Calculated properties

formula & case & theory & remark & E$_{B}$(Hf 4f7/2) − E$_{B}$(substrate Hf 4f7/2) [eV] \\
\hline
bare, unpassivated amorphous HfO$_{2}$ & surface Hf atom (bonded to 5 O, and to F of the adsorbate; 1.7 Å below the adsorbate-free surface's top heavy atom) beside reacted HF (split into F (on Hf) and H (on O)), coverage 0.84 per nm² & HSE06 ΔSCF on r²SCAN+rVV10 geometries & its lab check passed, but had no case like this; one small patch, and a learned potential made the glass; other products may be lower; less sure for a transition metal in a compound & 0.34 \\